Q: What does r2SCAN shifted to the HSE06 gap give for Ag1 F4 Rh1 (space group P2₁/c)?
A: The refractive index at long wavelengths is 1.97, the electronic permittivity is 3.89, the refractive index at 589 nm is 2.10, the birefringence at long wavelengths is 0.060, the birefringence at 589 nm is 0.065 and the onset of direct absorption at 1 per μm is 2.83 eV.

Task: estimate the DFT-HSE06 result for F6 Fe1 Ge1 Na2 (space group P1).
Answer: calculated band gap 3.88 eV

Q: What does r2SCAN+rVV10 give for Be1 Bi2 Cs4 (space group R-3m)?
A: The electron mass (in the ab plane) is 0.31 m_e and the electron mass (along c) is 0.26 m_e.

Q: What does r2SCAN+rVV10 give for Ag1 Br6 Tl2 Y1 (space group P2₁/c)?
A: The nearest neighbours (Y–Br) is 2.78 Å, the nearest neighbours (Ag–Br) is 2.82 Å and the nearest neighbours (Tl–Br) is 3.28 Å.

Q: What does DFT-r2SCAN give for Ag6 S1 Se2 (space group C2/c)?
A: The hole mass (at 2° from a) is 0.21 m_e, the hole mass (along b) is 0.68 m_e and the hole mass (at 2° from the normal to the ab plane) is 0.98 m_e.

Q: What does r2SCAN+rVV10 give for PbInS2Cl (space group P21/m)?
A: The nearest neighbours (In–Cl) is 2.42 Å, the nearest neighbours (In–S) is 2.44 Å and the nearest neighbours (Pb–S) is 2.77 Å.

Task: estimate the DFT-r2SCAN result for F6 Na2 Pd1 (space group P321).
Answer: mean Bader basin volume (Na) 8.3 Å³, mean Bader basin volume (Pd) 10.4 Å³ and mean Bader basin volume (F) 16.3 Å³

Q: What does r2SCAN+U give for FeV2O6 (space group C2/m)?
A: The field gradient Vzz (Fe) is 12.1 ×10²¹ V/m², the field gradient's asymmetry (Fe) is 0.42, the field gradient Vzz (V) is 4.94 ×10²¹ V/m², the field gradient's asymmetry (V) is 0.54, the quadrupole coupling size (V) is 6.21 MHz and the highest NQR line (V) is 1.29 MHz.

Q: What does r2SCAN+U give for F8 Mn2 Pb1 (space group I-42m)?
A: The calculated least direct gap is 1.97 eV and the calculated band gap with spin-orbit coupling is 1.87 eV.

Q: What does DFT-r2SCAN give for Ho3 O7 Re1 (space group C222₁)?
A: The bulk modulus is 163 GPa.

Q: What does DFT-r2SCAN give for Cu1 La2 Ni1 Zn4 (space group Amm2)?
A: The reflectance (450 nm) is 57 %, the reflectance (550 nm) is 61 %, the reflectance (633 nm) is 59 % and the reflectance (650 nm) is 59 %.

Q: What does DFT-r2SCAN give for DyB2C2 (space group P4/mbm)?
A: The unscreened plasma energy of free electrons is 5.30 eV, the lowest plasmon is 1.69 eV, the width of clear window above plasmon is 0.00 eV, the sunlight absorbed by an opaque piece is 47 %, the daylight through a 10 nm film is 66 % and the width of hyperbolic range is 0.14 eV.

Q: What does DFT-r2SCAN give for Li2UPd5 (space group I4/mmm)?
A: The resistivity times mean free path along worst axis is 37.6 ×10⁻¹⁶ Ω m².

Task: estimate the r2SCAN+rVV10 result for C8H12N2O8Zn (space group P21/c).
Answer: elastic constant (C46) -1.2 GPa

Q: What does DFT-HSE06 give for Br4 O1 Pb1 V1 (space group C2)?
A: The calculated band gap is 2.67 eV.

Task: estimate the DFT-r2SCAN result for Ni7 Pt3 (space group C2/m).
Answer: nearest neighbours (Ni–Pt) 2.52 Å and nearest neighbours (Ni–Ni) 2.54 Å